Calculated properties

vdW-DF-C09 predicts that Cs2GeClBr3 (Immm) has a hole mass (harmonic mean over directions) of 0.217 m_e.
r2SCAN+D4 gives La3Au3Sb4 (I-43d) a hole mass (harmonic mean over directions) of 0.591 m_e.
r2SCAN gives 21R-SiC (R3m) (at 6 GPa) a hole mass (harmonic mean over directions) of 0.615 m_e. Measurements on SiC (phase not stated) at ambient pressure find a hole mass of 1 m_e.
r2SCAN gives SiO2 (P212121) ((001) in-plane biaxial strain of +1%) a hole mass (harmonic mean over directions) of 1.758 m_e.
r2SCAN gives HfSiO4 (I41/amd) a hole mass (harmonic mean over directions) of 2.287 m_e.
LDA predicts that InGa4AlN6 (P3) has a hole mass (harmonic mean over directions) of 0.446 m_e.
LDA predicts that C18H16Cl2N4O2S2 (P-1) has a hole mass (harmonic mean over directions) of 7.321 m_e.
WC predicts that BaCuTeF (P4/nmm) has a hole mass (harmonic mean over directions) of 0.474 m_e.
MVS gives ScOCl (Pmmn) a hole mass (harmonic mean over directions) of 0.936 m_e.
SOGGA predicts that Sr2AlNbO6 (C2/m) (remark: doubtful) has a hole mass (harmonic mean over directions) of 1.143 m_e.
HSE06 predicts that Li6UO6 (R-3m) ((0001) in-plane biaxial strain of +2%) (remark: doubtful) has a hole mass (harmonic mean over directions) of 2.546 m_e.
r2SCAN+D3(BJ) gives CClN (Pmmn) (remark: doubtful) a hole mass (harmonic mean over directions) of 4.475 m_e.
rVV10 predicts that C6H5FN2S2 (P21/c) (remark: doubtful) has a hole mass (harmonic mean over directions) of 3.581 m_e.
rSCAN gives RbAuF6 (R-3m) a hole mass (harmonic mean over directions) of 4.365 m_e.
PBEsol predicts that Cu2ZnY2S5 (Cm) (remark: doubtful) has a hole mass (harmonic mean over directions) of 1.106 m_e.
optB86b-vdW predicts that C2H8ClN5O (P-1) (-4.5% uniaxial strain along [001], other dimensions held) (remark: doubtful) has a hole mass (harmonic mean over directions) of 3.902 m_e.
PBEsol gives monoclinic Cu2SiS3 (+3% (001) biaxial strain, out-of-plane dimension fixed) a hole mass (harmonic mean over directions) of 0.588 m_e, an energy relative to the unstrained cell of 19.99 meV/atom and a mean in-plane stress, positive in tension of 5.830 GPa.
AM05 gives monoclinic CdSiO3 (uniaxial [010] strain of +2%) (remark: doubtful) a hole mass (harmonic mean over directions) of 2.976 m_e.
r2SCAN predicts that Sr12Si3GeO4 (Pm) (-1.5% uniaxial strain along [001]) has a hole mass (harmonic mean over directions) of 0.203 m_e, an energy relative to the unstrained cell of 1.528 meV/atom and a uniaxial stress, positive in tension of -1.225 GPa.
OFR2 gives PbCd2SeTe2 (Cm) a hole mass (harmonic mean over directions) of 0.693 m_e.
PBEsol predicts that ScAgSn2Se4 (P1) (remark: doubtful: the gap is so narrow that the bands may be inverted) has a hole mass (harmonic mean over directions) of 0.261 m_e.
AM05 gives ordered CdS0.25Se0.5Te0.25 (I-42m) a hole mass (harmonic mean over directions) of 0.190 m_e, a shear modulus (Hill average) of 14.63 GPa, a Young's modulus (Hill average) of 40.14 GPa, an elastic constant C11 of 63.43 GPa and an elastic constant C12 of 46.48 GPa.
PBEsol predicts that Al4GaNP4 (Imm2) (uniaxial [001] strain of -1%) has a hole mass (harmonic mean over directions) of 0.445 m_e, an energy relative to the unstrained cell of 0.481 meV/atom and a uniaxial stress, positive in tension of -0.811 GPa.
r2SCAN predicts that BaHfNb2O8 (P-3m1) has a hole mass (harmonic mean over directions) of 2.856 m_e, a shear modulus (Hill average) of 24.63 GPa, a Young's modulus (Hill average) of 65.71 GPa, an elastic constant C11 of 120.8 GPa and an elastic constant C12 of 72.59 GPa.